[ωB97M-V/C-PCM//B3LYP-D4] aqueous-phase Si–N bond breaking by H3PO4 in silicon nitride modeled by the SiF3-NHSiH3 cluster, 2 further explicit waters, etchant at 1 mol/L, associative path (remark: this method missed its lab check): ΔG_RC relative to isolated reactants (T = 25 °C) = 30.5 kJ mol⁻¹, ΔG for forming the first intermediate, an adduct, from the separate reactants at 25 °C = 8.1 kJ mol⁻¹, free energy of the hydrogen-transfer transition state TS2 with respect to the isolated reactants at 25 °C = 27.3 kJ mol⁻¹, ΔG of the second intermediate vs. separated reactants (adduct, 25 °C) = -6.0 kJ mol⁻¹, G_rel of the product complex (25 °C, reference: infinitely separated reactants) = -48.8 kJ mol⁻¹
[RPBE//rev-vdW-DF2] the reaction Si2Cl6* → SiCl2SiCl3* + Cl* on Co/Si-terminated CoSi(100) precovered with 13.7 Si per nm², 1.17 nm² cell (remark: it binds differently on the clean surface): ΔΔE_TS (covered − clean, each vs. gas phase) = 1.09 eV